{"compound": "Co4Cu3", "space_group": "R-3m", "method": "SevenNet-l3i5 (machine-learned potential)", "lowest zone-center optical phonon frequency (negative if imaginary) [cm-1]": 51.59}
{"compound": "Sr4InSi3", "space_group": "Pmm2", "method": "MACE-MPA-0 (machine-learned potential)", "lowest zone-center optical phonon frequency (negative if imaginary) [cm-1]": 45.32}
{"compound": "trigonal SnPt₂S₃Se₃", "space_group": "P3m1, no. 156", "method": "rVV10", "lowest zone-center optical phonon frequency (negative if imaginary) [cm-1]": 23.45}
{"compound": "trigonal Ge₅SnS₅Te", "space_group": "P3m1, no. 156", "method": "SevenNet-l3i5 (machine-learned potential)", "lowest zone-center optical phonon frequency (negative if imaginary) [cm-1]": 10.95}
{"compound": "orthorhombic PtFe₂Ni₅ intermetallic", "space_group": "Cmmm, no. 65", "method": "PET-OMat-S (machine-learned potential)", "lowest zone-center optical phonon frequency (negative if imaginary) [cm-1]": 104.7}
{"compound": "SrLa2PbO6", "space_group": "R-3", "method": "MACE-MPA-0 (machine-learned potential)", "lowest zone-center optical phonon frequency (negative if imaginary) [cm-1]": 104.3}
{"compound": "Ca2Ag", "space_group": "P-62m", "method": "PET-OMAD-S (machine-learned potential)", "lowest zone-center optical phonon frequency (negative if imaginary) [cm-1]": 54.84}
{"compound": "Co2Pt3", "space_group": "C2/m", "method": "MACE-MPA-0 (machine-learned potential)", "lowest zone-center optical phonon frequency (negative if imaginary) [cm-1]": 100.4}
{"compound": "RuIr2Si2", "space_group": "P-3m1", "method": "HSE06", "lowest zone-center optical phonon frequency (negative if imaginary) [cm-1]": 135.9}
{"compound": "orthorhombic ordered CdSe₀.₈Te₀.₂", "space_group": "Immm, no. 71", "method": "PET-OMat-S (machine-learned potential)", "lowest zone-center optical phonon frequency (negative if imaginary) [cm-1]": -41.40}
{"compound": "rhombohedral sodium zinc fluoride", "space_group": "R3c, no. 161", "method": "PET-MAD-S 1.6 (machine-learned potential)", "lowest zone-center optical phonon frequency (negative if imaginary) [cm-1]": 123.6}
{"compound": "trigonal scandium tin nitride ScSn₂N₃", "space_group": "P-3m1, no. 164", "method": "PBEsol", "lowest zone-center optical phonon frequency (negative if imaginary) [cm-1]": -564.5}
{"compound": "YMgAl4", "space_group": "F-43m", "method": "PBEsol", "lowest zone-center optical phonon frequency (negative if imaginary) [cm-1]": 158.9}
{"compound": "tetragonal Gd₃O₂F₄", "space_group": "I4/mmm, no. 139", "method": "PBEsol", "lowest zone-center optical phonon frequency (negative if imaginary) [cm-1]": 67.75}
{"compound": "Sn2Ge4SeTe5", "space_group": "C2/m", "method": "SevenNet-0 (machine-learned potential)", "lowest zone-center optical phonon frequency (negative if imaginary) [cm-1]": -58.16}
{"compound": "monoclinic TeAsBr", "space_group": "C2/m, no. 12", "method": "PET-OMat-S+D3(BJ) (machine-learned potential)", "lowest zone-center optical phonon frequency (negative if imaginary) [cm-1]": 48.13}